compound & space group & functional & average nearest-neighbor distance at the 4-coordinate Ag site [Å] \\
\hline
La₄AgGaO₈ & C2/m, monoclinic & PBEsol & 2.259 \\
Ag2TaNbO6 & C2 & PBE & 2.553 \\